hexagonal Ca1 O1 in #194 by DFT (r2SCAN) → volumetric mass density 3.36 g/cm³, energy relative to the most stable decomposition products 85 meV per atom, cohesive energy of the solid 5.60 eV per atom [experiment: Ca1 O1 (Fm-3m): density 3.25 g/cm³ (298 K), cohesive energy 5.51 eV per atom]
La3Co4Si2B2Br in P4/mmm by DFT (r2SCAN) → volumetric mass density 6.53 g/cm³, energy relative to the most stable decomposition products 84 meV per atom, cohesive energy of the solid 5.15 eV per atom, electronic density of states at the Fermi level N(EF) 0.67 per eV per atom
VSi2O6 in C2 by r²SCAN+U → volumetric mass density 2.70 g/cm³, energy relative to the most stable decomposition products 93 meV per atom
rhombohedral F48 Mg8 Pb1 Si7 in #148 by DFT (r2SCAN) → volumetric mass density 3.28 g/cm³, energy relative to the most stable decomposition products 15 meV per atom, cohesive energy of the solid 4.89 eV per atom
tetragonal Ba3 O4 Ru1 Sb1 Sc1 in #129 by r²SCAN+rVV10 → volumetric mass density 6.33 g/cm³, cohesive energy of the solid 5.75 eV per atom, electronic density of states at the Fermi level N(EF) 0.116 per eV per atom
TaSbO4 in Pna21 by DFT (r2SCAN) → volumetric mass density 7.48 g/cm³, energy relative to the most stable decomposition products -37 meV per atom, cohesive energy of the solid 6.03 eV per atom [experiment: density 7.53 g/cm³ (stibiotantalite, calculated from X-ray cell)]
AgIn8GaAl6O24 in Amm2 by r²SCANh → volumetric mass density 6.15 g/cm³
orthorhombic Cu1 In1 S3 Ti1 in #63 by DFT (r2SCAN) → volumetric mass density 4.64 g/cm³, energy relative to the most stable decomposition products 95 meV per atom, cohesive energy of the solid 4.24 eV per atom
triclinic B1 Bi1 O4 Tl2 in #2 by DFT (r2SCAN) → volumetric mass density 7.70 g/cm³, energy relative to the most stable decomposition products 37 meV per atom, cohesive energy of the solid 4.50 eV per atom
W5ReSi12 in Cmmm by DFT (r2SCAN) → volumetric mass density 9.97 g/cm³, energy relative to the most stable decomposition products 23 meV per atom, cohesive energy of the solid 6.05 eV per atom, electronic density of states at the Fermi level N(EF) 0.19 per eV per atom
orthorhombic O6 Pb2 Zr1 in #60 by DFT (r2SCAN) → volumetric mass density 8.34 g/cm³, cohesive energy of the solid 4.98 eV per atom
rhombohedral Ga3 Ge1 Te2 in #160 by r²SCAN+rVV10 → volumetric mass density 5.39 g/cm³, energy relative to the most stable decomposition products 76 meV per atom, cohesive energy of the solid 3.24 eV per atom, electronic density of states at the Fermi level N(EF) 0.24 per eV per atom
monoclinic La3 N4 Ta1 in #12 by DFT (r2SCAN) → volumetric mass density 8.67 g/cm³, energy relative to the most stable decomposition products 88 meV per atom, cohesive energy of the solid 6.30 eV per atom, electronic density of states at the Fermi level N(EF) 0.27 per eV per atom
monoclinic Co1 O4 V1 in #9 by r²SCAN+U → volumetric mass density 5.16 g/cm³
trigonal Co2 Cu1 H1 O4 in #150, spin-paired calculation by r²SCAN+U → volumetric mass density 5.84 g/cm³
tetragonal Te1 Th1 Zr2 in #86 by DFT (r2SCAN) → volumetric mass density 8.66 g/cm³, energy relative to the most stable decomposition products 156 meV per atom, cohesive energy of the solid 5.36 eV per atom, electronic density of states at the Fermi level N(EF) 0.87 per eV per atom
monoclinic Ga2 In1 Te3 in #12 by r²SCAN+rVV10 → volumetric mass density 5.44 g/cm³, energy relative to the most stable decomposition products 2 meV per atom, cohesive energy of the solid 3.12 eV per atom
orthorhombic Cr1 Ga1 K3 N4 in #52 by DFT (r2SCAN) → volumetric mass density 3.17 g/cm³, energy relative to the most stable decomposition products 74 meV per atom, cohesive energy of the solid 3.51 eV per atom
cubic Nb4 S8 Zn1 in #216 by DFT (r2SCAN) → volumetric mass density 4.56 g/cm³, energy relative to the most stable decomposition products 34 meV per atom, cohesive energy of the solid 5.11 eV per atom
tetragonal Ga4 Lu1 Zr1 in #119 by DFT (r2SCAN) → volumetric mass density 8.21 g/cm³, energy relative to the most stable decomposition products 67 meV per atom, cohesive energy of the solid 4.13 eV per atom, electronic density of states at the Fermi level N(EF) 0.35 per eV per atom
LiBa2B5O10 in P21/m by DFT (r2SCAN) → volumetric mass density 3.93 g/cm³, energy relative to the most stable decomposition products -21 meV per atom, cohesive energy of the solid 6.46 eV per atom
cubic Be31 Cd1 Te32 in #215 by hybrid DFT (HSE06) → volumetric mass density 5.12 g/cm³, energy relative to the most stable decomposition products 10 meV per atom
monoclinic S1 Sb1 in #15 by DFT-PBEsol → volumetric mass density 4.63 g/cm³, energy relative to the most stable decomposition products 47 meV per atom
Ti6O11 in C2/m by DFT (r2SCAN) → volumetric mass density 4.07 g/cm³, energy relative to the most stable decomposition products 15 meV per atom, cohesive energy of the solid 6.76 eV per atom, electronic density of states at the Fermi level N(EF) 0.15 per eV per atom [experiment: Ti6O11 (P-1): cohesive energy 6.5652 eV per atom (0 K)]